When the gas-phase reaction ZnEt2 + H2O → ZnEt(OH) + C2H6 is calculated with transition-state theory on ωB97M(2)//PBE0-D3(BJ) (remark: not checked against measurements; the barrier from the reactants' complex may be much higher), the log10 of the rate per molecule in s⁻¹ under 100 Pa of the co-reactant (200 °C) is -6.2, the log10 of the rate per molecule in s⁻¹ under 100 Pa of the co-reactant (300 °C) is -4.6 and the log10 of the rate per molecule in s⁻¹ under 100 Pa of the co-reactant (400 °C) is -3.5.
When the gas-phase reaction In(OtBu)3 + H2O → In(OH)(OtBu)2 + tBuOH is calculated with transition-state theory on ωB97M(2)//PBE0-D3(BJ) (remark: not checked against measurements; the saddle lies below the separated products; the reactants first form a complex; the barrier from the reactants' complex may be much higher), the log10 of the rate per molecule in s⁻¹ under 100 Pa of the co-reactant (300 °C) is 6.7 and the log10 of the rate per molecule in s⁻¹ under 100 Pa of the co-reactant (400 °C) is 6.1.
We ran transition-state theory on ωB97M(2)//PBE0-D3(BJ) on the gas-phase reaction Ir(hfac)(cod) + H2 → IrH(cod) + Hhfac (cod: 1,5-cyclooctadiene, hfac: hexafluoroacetylacetonato) (remark: not checked against measurements; the saddle lies below the separated products; oxidative addition wasn't searched) and found that its log10 of the rate per molecule in s⁻¹ under 100 Pa of the co-reactant (200 °C) is -13.2, its log10 of the rate per molecule in s⁻¹ under 100 Pa of the co-reactant (300 °C) is -8.9 and its log10 of the rate per molecule in s⁻¹ under 100 Pa of the co-reactant (400 °C) is -5.9.
We ran transition-state theory on PBE0-D3(BJ) on the gas-phase reaction SiH(NMe2)3 + HF → SiHF(NMe2)2 + HNMe2 (remark: not checked against measurements; the barrier from the reactants' complex may be much higher) and found that its log10 of the rate per molecule in s⁻¹ under 100 Pa of the co-reactant (200 °C) is 1.9, its log10 of the rate per molecule in s⁻¹ under 100 Pa of the co-reactant (300 °C) is 1.9 and its log10 of the rate per molecule in s⁻¹ under 100 Pa of the co-reactant (400 °C) is 2.0.
We ran transition-state theory on ωB97M(2)//PBE0-D3(BJ) on the gas-phase reaction WCl5 + HF → WFCl4 + HCl (remark: not checked against measurements; spin-orbit coupling is treated only roughly; the barrier from the reactants' complex may be much higher) and found that its log10 of the rate per molecule in s⁻¹ under 100 Pa of the co-reactant (200 °C) is 1.3, its log10 of the rate per molecule in s⁻¹ under 100 Pa of the co-reactant (300 °C) is 1.6 and its log10 of the rate per molecule in s⁻¹ under 100 Pa of the co-reactant (400 °C) is 1.9.
When the gas-phase reaction B(OtBu)3 + H2O → B(OH)(OtBu)2 + tBuOH is calculated with transition-state theory on ωB97M-V//PBE0-D3(BJ) (remark: not checked against measurements; the barrier from the reactants' complex may be much higher), the log10 of the rate per molecule in s⁻¹ under 100 Pa of the co-reactant (200 °C) is -8.4, the log10 of the rate per molecule in s⁻¹ under 100 Pa of the co-reactant (300 °C) is -6.5 and the log10 of the rate per molecule in s⁻¹ under 100 Pa of the co-reactant (400 °C) is -5.2.
We ran transition-state theory on PBE0-D3(BJ) on the gas-phase reaction SiH3(NiPr2) + HF → SiH3F + HNiPr2 (remark: not checked against measurements; the barrier from the reactants' complex may be much higher) and found that its log10 of the rate per molecule in s⁻¹ under 100 Pa of the co-reactant (200 °C) is 1.1, its log10 of the rate per molecule in s⁻¹ under 100 Pa of the co-reactant (300 °C) is 1.2 and its log10 of the rate per molecule in s⁻¹ under 100 Pa of the co-reactant (400 °C) is 1.3.
When the gas-phase reaction Rh(MeCp)(cod) + NH3 → Rh(NH2)(cod) + MeCpH (cod: 1,5-cyclooctadiene) is calculated with transition-state theory on CCSD(T)//PBE0-D3(BJ) (remark: not checked against measurements; the saddle lies below the separated products; the barrier from the reactants' complex may be much higher), the log10 of the rate per molecule in s⁻¹ under 100 Pa of the co-reactant (200 °C) is -15.4, the log10 of the rate per molecule in s⁻¹ under 100 Pa of the co-reactant (300 °C) is -12.3 and the log10 of the rate per molecule in s⁻¹ under 100 Pa of the co-reactant (400 °C) is -10.2.
We ran transition-state theory on r2SCAN-D4//PBE0-D3(BJ) on the gas-phase reaction Ge(OEt)4 + H2O → Ge(OH)(OEt)3 + EtOH (remark: not checked against measurements; the barrier from the reactants' complex may be much higher) and found that its log10 of the rate per molecule in s⁻¹ under 100 Pa of the co-reactant (200 °C) is -2.7, its log10 of the rate per molecule in s⁻¹ under 100 Pa of the co-reactant (300 °C) is -1.9 and its log10 of the rate per molecule in s⁻¹ under 100 Pa of the co-reactant (400 °C) is -1.3.
When the gas-phase reaction WF6 + H2 → WHF5 + HF is calculated with transition-state theory on r2SCAN-D4//PBE0-D3(BJ) (remark: not checked against measurements), the log10 of the rate per molecule in s⁻¹ under 100 Pa of the co-reactant (200 °C) is -14.8, the log10 of the rate per molecule in s⁻¹ under 100 Pa of the co-reactant (300 °C) is -11.4 and the log10 of the rate per molecule in s⁻¹ under 100 Pa of the co-reactant (400 °C) is -9.0.
When the gas-phase reaction ZnF2 + H2S → ZnF(SH) + HF is calculated with transition-state theory on ωB97M-V//PBE0-D3(BJ) (remark: not checked against measurements; the reactants first form a complex; the barrier from the reactants' complex may be much higher), the log10 of the rate per molecule in s⁻¹ under 100 Pa of the co-reactant (200 °C) is 4.8, the log10 of the rate per molecule in s⁻¹ under 100 Pa of the co-reactant (300 °C) is 4.6 and the log10 of the rate per molecule in s⁻¹ under 100 Pa of the co-reactant (400 °C) is 4.5.
We ran transition-state theory on CCSD(T)//PBE0-D3(BJ) on the gas-phase reaction ZrBr4 + H2S → ZrBr3(SH) + HBr (remark: not checked against measurements; the barrier from the reactants' complex may be much higher) and found that its log10 of the rate per molecule in s⁻¹ under 100 Pa of the co-reactant (200 °C) is -4.4, its log10 of the rate per molecule in s⁻¹ under 100 Pa of the co-reactant (300 °C) is -3.1 and its log10 of the rate per molecule in s⁻¹ under 100 Pa of the co-reactant (400 °C) is -2.1.